First-principles data

Crystal & Space group & System & Theory & Average DOS within approximately ±0.2 eV of the Fermi level [states/eV per atom] \\
\hline
(010) La₃Ni₄Si₂ surface & C2/m, #12 & 6.0 Å thick layer & r2SCAN & 0.913 \\
(101̄0) Y₂CuAl₃ surface & P6₃/mmc, #194 & 14.3 Å thick layer & PBEsol & 0.739 \\
RuIn₃ & - & film with its surfaces parallel to the (100) planes, thickness of about 7 Å, with substitution of the outermost In by Pb & r2SCAN & 0.749 \\
(101̄0) Pt₃Cu₂ surface & P3̄m1, #164 & 9.4 Å thick layer & LDA & 0.986 \\
Ti4MoC4 & I4/m & (100) surface, 13.5 Å film & r²SCAN+SOC & 0.468 \\
Au₂Cu₈Ge & - & film with its surfaces parallel to the (100) planes, approximately 13 Å thick, indexed in the ordered unit cell, with Ag on the outermost Au sites & r2SCAN & 0.335 \\
(110) NiCuZnAl surface & F4̄3m, #216 & 6.1 Å thick layer & r2SCAN & 0.402 \\
TiCo & Pnma, #62 & - & optB88-vdW & 0.870 \\